Computed values

| compound | space group | case | expt. | method | calculated E_gap [eV] |
|---|---|---|---|---|---|
| cubic hafnium oxide | - | at a pressure of 3 GPa | HfO2 (monoclinic, P21/c) at ambient pressure: band gap 5.7 eV | WC | 3.98 |
| ordered Hf0.5Zr0.5SSe | - | 2D slab, under an in-plane biaxial strain of +1% | - | PBEsol | 0.62 |
| TiZr3O8 | C222 | - | - | PBE | 2.93 |
| hexagonal GST | P-3m1 | +0.5% [1-100] uniaxial strain | unstrained Ge2Sb2Te5 (hexagonal, P-3m1): optical gap 0.5 eV | PBE0@PBE | 0.97 |
| AuGaSeTe | P-6m2 | on the lattice of InGaSeTe | - | PBE+D3(BJ) | 0.00 |
| Hf2GeTiO8 | P-42m | on the lattice of Hf2ZrTiO8 | - | LDA | 2.27 |
| KScSn2O6 | Amm2 | at a pressure of 10 GPa | - | PBE | 1.73 |
| InAlN2 | I-42d | +3.6% biaxial strain in the (001) plane | Al0.5In0.5N (alloy, wurtzite, P63mc): optical gap 2.56 eV (film, sputtered on sapphire, degenerate n-type 10^20-10^21 cm-3, Burstein-Moss shifted) | HSE06@PBE | 2.21 |
| BaSrRu2O6 | Imm2 | at 10 GPa | - | r2SCAN | 0.00 |
| Cd3ZnS2Se2 | Cmm2 | - | - | HSE06@PBE | 1.82 |
| MoSeTe | R3m | +2.25% shear strain between [1-100] and [11-20] | - | WC | 0.52 |
| lutetium fluoride | P-3m1 | sheared by +1.5% between the [1-100] and [11-20] axes | - | PBE0@PBE | 10.75 |
| α-quartz germanium dioxide | - | - | band gap 6.6 eV (hexagonal, quartz type) | HSEsol | 5.01 |
| molybdenum disulfide | - | 2D slab | - | SCAN | 1.76 |
| PbSiC2 | P3m1 | - | - | r2SCAN+rVV10 | 0.88 |
| ordered GaAs0.5Sb0.5 | P3m1 | - | GaAs0.5Sb0.5 (alloy, F-43m): band gap 0.81 eV | r2SCAN+D4 | 0.00 |